Simulation summary

## beta-PtO2 in Pnnm, temperature: 300, grain: 20, mass of: Pt, mass: 73.0
Boltzmann equation in r2SCAN, with Pt's mass set to 73 results
share of κ_lat due to interband phonon tunnelling at room temperature (r2SCAN, Boltzmann equation, mass substitution on one element): 0.0 %
relative weight of four-phonon processes in the scattering of heat-conducting phonons at room temperature after changing the mass of one atomic species (r2SCAN Boltzmann transport): 2 %
mean free path above which phonons carry half of the heat at room temperature (Boltzmann transport equation, r²SCAN, altered mass for one element): 94.1 nm
mean phonon thermal conductivity κph for 20 nm grains at room temperature from the Boltzmann transport equation with r2SCAN force constants and an altered mass for one atomic species: 19.82 W m-1 K-1

## Lu₂O₂S in P3̄m1, no. 164, temperature: 300, mass of: S, mass: 79.0
Boltzmann equation in r2SCAN, with S's mass set to 79 results
share of κ_lat due to interband phonon tunnelling at room temperature (r2SCAN, Boltzmann equation, mass substitution on one element): 1 %
relative weight of four-phonon processes in the scattering of heat-conducting phonons at room temperature after changing the mass of one atomic species (r2SCAN Boltzmann transport): 8 %
mean free path above which phonons carry half of the heat at room temperature (Boltzmann transport equation, r²SCAN, altered mass for one element): 38.5 nm

## BaAl2Ge2O8 in R-3, temperature: 300, mass of: Ba, mass: 48.0
Boltzmann equation in r2SCAN, with Ba's mass set to 48 results
share of κ_lat due to interband phonon tunnelling at room temperature (r2SCAN, Boltzmann equation, mass substitution on one element): 7 %
relative weight of four-phonon processes in the scattering of heat-conducting phonons at room temperature after changing the mass of one atomic species (r2SCAN Boltzmann transport): 10 %
mean free path above which phonons carry half of the heat at room temperature (Boltzmann transport equation, r²SCAN, altered mass for one element): 9.9 nm

## GaKO₂ in Pna2₁, no. 33, temperature: 300, mass of: K, mass: 85.5
Boltzmann equation in r2SCAN, with K's mass set to 85.5 results
share of κ_lat due to interband phonon tunnelling at room temperature (r2SCAN, Boltzmann equation, mass substitution on one element): 28 %
relative weight of four-phonon processes in the scattering of heat-conducting phonons at room temperature after changing the mass of one atomic species (r2SCAN Boltzmann transport): 21 %
mean free path above which phonons carry half of the heat at room temperature (Boltzmann transport equation, r²SCAN, altered mass for one element): 11.0 nm